Task: estimate the r²SCAN+U result for NiPdPuO6 (P-31c, No. 163).
Answer: volume 11.5 Å³/atom

Task: estimate the DFT-r2SCAN result for RhCu2Al3 (P-3m1, No. 164).
Answer: volume 13.0 Å³/atom

Task: estimate the DFT-r2SCAN result for La5Ru2Sb (I4/mcm, No. 140).
Answer: field gradient Vzz (Ru) -2.12 ×10²¹ V/m², field gradient's asymmetry (Ru) 0.43, quadrupole coupling size (Ru) 23.5 MHz, highest NQR line (Ru) 6.82 MHz, field gradient Vzz (Sb) -0.92 ×10²¹ V/m² and field gradient's asymmetry (Sb) 0.00

Task: estimate the r²SCAN+U+rVV10 result for MnSO4·5H2O (P-1).
Answer: elastic constant (C11) 66.1 GPa, elastic constant (C12) 37.2 GPa, elastic constant (C13) 25.9 GPa, elastic constant (C22) 66.9 GPa, elastic constant (C23) 24.1 GPa and elastic constant (C33) 47.6 GPa

Task: estimate the DFT-HSE06 result for Sr4N2HI (R-3m, No. 166).
Answer: theoretical band gap 2.87 eV

Q: What does r²SCAN+U give for Bi17W3O34 (P1, No. 1)?
A: The shear modulus is 28.4 GPa, the Young's modulus is 71.7 GPa, the Poisson ratio is 0.26, the density is 8.83 g/cm³, the hydrostatic bulk modulus is 49.2 GPa and the universal anisotropy index is 0.47.

Task: estimate the DFT-r2SCAN result for La3RhGa3 (C2/m, No. 12).
Answer: states at the Fermi level per eV per atom of its element (La 5d) 0.74, states at the Fermi level per eV per atom of its element (La 4f) 0.090, states at the Fermi level per eV per atom of its element (Rh 4d) 0.41, states at the Fermi level per eV per atom of its element (Ga 4s) 0.029 and states at the Fermi level per eV per atom of its element (Ga 4p) 0.54

Q: What does DFT-r2SCAN give for barysilite-type Pb3Si2O7?
A: The gap slope with pressure is -367 meV/GPa, the theoretical gap slope with log volume is 8.19 eV, the theoretical least direct gap slope with log volume is 8.19 eV and the hydrostatic bulk modulus is 22.3 GPa.

Task: estimate the DFT-r2SCAN result for RhPdCuSn (F-43m).
Answer: theoretical band gap 0.00 eV

Task: estimate the r²SCAN+rVV10 shifted to the HSE06 gap result for GeSe (Cmcm, No. 63).
Answer: theoretical onset above band gap 0.39 eV, onset of direct absorption at 10 per μm 1.47 eV and efficiency of an ideal solar cell 0.5 μm thick by direct absorption 19.0 %

Q: What does DFT-r2SCAN give for Mg4Ag5Bi (P4/mmm, No. 123) (remark: metallic, and in good metals electrons carry most of the heat)?
A: The bulk over shear modulus is 3.36, the longitudinal sound speed is 3.65 km/s, the transverse sound speed is 1.68 km/s, the mean sound speed is 1.90 km/s, the Debye temperature is 210 K and the minimum lattice thermal conductivity is 0.54 W/(m K).

Task: estimate the DFT-r2SCAN result for Sc4ZrIn5 (P4/mmm, No. 123).
Answer: plasma frequency 3.36 eV, rms Fermi velocity 4.28 ×10⁵ m/s, resistivity times mean free path 20.6 ×10⁻¹⁶ Ω m², lowest plasma frequency 1.69 eV, highest plasma frequency 3.93 eV and resistivity times mean free path along best axis 15.2 ×10⁻¹⁶ Ω m²